DFT results

According to r2SCAN meta-GGA, CuHgF7 (space group P-1) has a highest magnetic moment on any atom of 1.09 μ_B, a magnetisation μ_0M of 0.00 T and a ferromagnetic stabilization energy relative to the lowest competing magnetic order of -121 meV per magnetic atom.
According to DFT (PBEsol), chalcopyrite BeCN2 (space group I-42d) (compare: structure) has a V_PBEsol of 6.07 Å³ per atom and a formation energy calculated with the PBEsol functional of -0.537 eV per atom.
At the r2SCAN meta-GGA level, La2AlN3 (space group Pnma) shows a calculated smallest direct band-gap energy E_g,dir of 1.06 eV.
At the r²SCAN+U level, CrO(PO4) (space group Ama2) shows an atomic volume of 15.2 Å³ per atom.
According to r²SCAN+U, MoOF (space group Pmn21) has a rigidity modulus of 42 GPa and a Young's modulus of elasticity of 116 GPa.
According to HSE06 hybrid DFT, Ba2TiO4 (dibarium titanate) (space group I4/mmm) has a calculated smallest direct band-gap energy E_g,dir of 3.47 eV and a calculated band gap in the presence of spin-orbit coupling of 3.28 eV.
According to r2SCAN meta-GGA, Fe6CoRu2Rh2Ga (space group P2/m) has an E_form of -0.18 eV per atom.
As measured, Sc2O3 (Ia-3) has a density of 3.88 g/cm³. At the r²SCAN+U level, Sc2O3 (scandium(III) oxide) (space group R-3) (spin-paired calculation) shows a density of 3.84 g/cm3.
At the r²SCAN+U level, Na3Fe5O12 (space group I41/acd) shows an E_form of -1.34 eV per atom.
According to r2SCAN meta-GGA, Mn11Si9N20 (space group I-4) has a bulk modulus B of 188 GPa.
At the r2SCAN meta-GGA level, InTaO2 (space group P21/c) shows an atomic volume of 15.6 Å³ per atom.
At the r²SCAN+rVV10 level, Y2Co2Se5 (space group C2/c) shows an atomic volume of 25.4 Å³ per atom.
At the r2SCAN meta-GGA level, Sr2B (space group Cmcm) shows a density of 2.60 g/cm3, a cohesive energy per atom of 3.31 eV per atom and a DOS at the Fermi level of 0.70 per eV per atom.
At the r2SCAN meta-GGA level, PdAgGa2 (space group P21/m) shows an atomic volume of 16.6 Å³ per atom.
According to r²SCAN+U, Co3AuO6 (space group P21/c) has an atomic volume of 10.2 Å³ per atom.
At the r²SCAN+DMFT at 600 K with U = 2 eV, J = 0.7 eV and a fixed double counting level, Li15PdTe8 (space group F-43m) (u: 2.0, j: 0.7, double counting: fixed, bands: r2scan, kelvin: 600) shows a magnetic-ion PDOS normalized to the total DOS at the poorer DMFT gap edge (0 when the gap is absent or determined by a wide band) of 0.00 %.
According to r2SCAN meta-GGA, YOsO4 (space group P2/c) has a highest magnetic moment on any atom of 1.15 μ_B, a magnetisation μ_0M of 0.00 T and a ferromagnetic stabilization energy relative to the lowest competing magnetic order of -205 meV per magnetic atom.
At the r2SCAN meta-GGA level, RuReO6 (space group R-3) shows an atomic volume of 12.4 Å³ per atom.
At the r²SCAN+U level, CoRh3O6 (space group P-3m1) (remark: the magnetic order is undecided) shows a highest magnetic moment on any atom of 2.48 μ_B, a magnetisation μ_0M of 0.00 T, a magnitude of the spin polarization at the Fermi level of 98 % and a ferromagnetic stabilization energy relative to the lowest competing magnetic order of -5 meV per magnetic atom.
At the r2SCAN meta-GGA level, Zr3C (space group P3m1) shows a density of 6.26 g/cm3, a cohesive energy per atom of 6.70 eV per atom and a DOS at the Fermi level of 0.54 per eV per atom.
At the r2SCAN meta-GGA level, PbMg2O4 (space group Fd-3m) shows a total magnetic moment per atom of 0.00 μB/atom.
At the r²SCAN+rVV10 level, NaBaSb (space group P-62m) shows an E_form of -1.07 eV per atom.
At the r2SCAN meta-GGA level, ScGe3N5 (space group Pbca) shows a density of 4.88 g/cm3, an E_compound − E_competing phases of 45 meV/atom and a cohesive energy per atom of 4.97 eV per atom.
At the r2SCAN meta-GGA level, SrCrO2 (space group Cmcm) shows a highest magnetic moment on any atom of 2.76 μ_B, a magnetisation μ_0M of 0.00 T and a ferromagnetic stabilization energy relative to the lowest competing magnetic order of -247 meV per magnetic atom.
At the r2SCAN meta-GGA level, YPtCu4 (space group F-43m) shows an E_form of -0.41 eV per atom.
According to r²SCAN+rVV10, GaSnO2 (space group C2/m) has a density of 6.37 g/cm3, an E_compound − E_competing phases of 148 meV/atom, a cohesive energy per atom of 4.61 eV per atom and a DOS at the Fermi level of 0.17 per eV per atom.
At the r2SCAN meta-GGA level, LaNbO3 (space group Pnma) shows an atomic volume of 13.5 Å³ per atom.
Experiment gives CdO (cubic, Fm-3m) a density of 8150 kg/m³ (298 K). Experiment gives CdO (rocksalt, Fm-3m) a cohesive energy of 3.2 eV per atom. At the r2SCAN meta-GGA level, CdO (space group P63/mmc) shows a density of 6.96 g/cm3 and a cohesive energy per atom of 3.16 eV per atom.
According to DFT (PBEsol), TiV2Al (space group F-43m) has a rigidity modulus of 34.4 GPa and a Young's modulus of elasticity of 96 GPa.
At the r²SCAN+U level, Mg2FeOsO6 (space group R3) shows an atomic volume of 10.3 Å³ per atom.
At the r2SCAN meta-GGA level, NbRuIn2Sn3 (space group Fmmm) shows an E_form of -0.08 eV per atom.
According to r2SCAN meta-GGA, BaTe2O7 (space group C2/c) has a calculated bandgap energy of 1.14 eV.